We ran r2SCAN on TiNi9Zn2 [P4/mmm] and found that its DOS at the Fermi level is 0.59 per eV per atom.
When NiCu3Al6 [P3m1] is calculated with r2SCAN, the reflectivity (450 nm) is 57 %, the reflectivity (550 nm) is 54 %, the reflectivity (633 nm) is 53 % and the reflectivity (650 nm) is 52 %.
We ran r2SCAN on Sr2HCl2F [P-4m2] and found that its energy separation ΔE to the next valence band is 1.29 eV.
We ran r2SCAN on Ta3Fe4Ga [R-3m] and found that its formation enthalpy is -0.1 eV atom⁻¹.
When CaY3Pt2 [Pmc21] is calculated with r2SCAN, the Fermi-level DOS projected onto Ca 3d orbitals (per eV per Ca atom) is 0.53, the Fermi-level DOS projected onto Y 4d orbitals (per eV per Y atom) is 1.22 and the Fermi-level DOS projected onto Pt 5d orbitals (per eV per Pt atom) is 0.14.
We ran r2SCAN on Nb2V3Fe [P63/mmc] and found that its bulk resistivity times mean free path along the axis where the product is largest is 15.6 ×10⁻¹⁶ Ω m² and its spin polarization of the current is -4 %.
When Ba2(O2)F2 [C2/m] is calculated with r2SCAN, the E_above_hull is 18 meV/atom, the E_coh is 5.04 eV atom⁻¹ and the volumetric mass density is 5.29 g/cm^3.
When Mg8NiAg2 [C2/m] is calculated with r2SCAN, the bandwidth of hyperbolic dispersion is 0.00 eV and the average interband ε₂ between 800 and 2500 nm is 37.
We ran r²SCAN+U on MnSn2O6 [P42/mnm] and found that its size of the spin moment per manganese atom with spin-orbit interaction included is 2.66 Bohr magnetons and its total spin moment (SOC included) is 3.00 μB per formula unit.
When RbPuO4 [P21/c] is calculated with r2SCAN, the E_above_hull is 0.0 meV/atom, the E_coh is 4.97 eV atom⁻¹, the volumetric mass density is 6.42 g/cm^3 and the heat of formation with spin-orbit effects included is -2.490 eV atom⁻¹.
When MnNiAl2 [P4/mmm] is calculated with r2SCAN, the modulus of the nickel nuclear quadrupole coupling e²Qq/h is 5.43 MHz, the highest-frequency Ni NQR line is 2.72 MHz, the principal EFG component V_zz at the Al site is -0.39 ×10²¹ V/m², the asymmetry parameter of the electric field gradient at Al is 0.00, the modulus of the aluminum nuclear quadrupole coupling e²Qq/h is 1.37 MHz and the highest-frequency Al NQR line is 0.410 MHz.
We ran r2SCAN on YZr2Zn [P4mm] and found that its Re(ε) at 633 nm is -4.5 and its imaginary part of the dielectric function at 633 nm is 18.
We ran r2SCAN on Cu3Te2 [P-421m] and found that its plasma energy ħω_p is 2.83 eV, its root-mean-square Fermi velocity is 2.82 ×10⁵ m/s, its bulk resistivity × electron mean free path is 18.9 ×10⁻¹⁶ Ω m², its ω_p,min is 2.59 eV, its maximum plasma energy ħω_p is 2.94 eV and its ρλ along the most favorable axis is 17.4 ×10⁻¹⁶ Ω m².
When SrPu2Se4 [Cmcm] is calculated with r²SCAN+rVV10, the size of the spin moment per plutonium atom with spin-orbit interaction included is 4.59 Bohr magnetons and the total spin moment (SOC included) is 4.85 μB per formula unit.
When Co3Al4 [R-3m] is calculated with r2SCAN, the logarithmic derivative of the magnetic moment with respect to volume is 1.69 and the inverse volume compressibility is 147 GPa.
When Ca4TiN4 [P-1] is calculated with GW (G₀W₀@r²SCAN), the theoretical minimum direct band gap is 2.75 eV, the quasiparticle weight at the valence band maximum is 0.74 and the quasiparticle weight at the conduction band minimum is 0.79.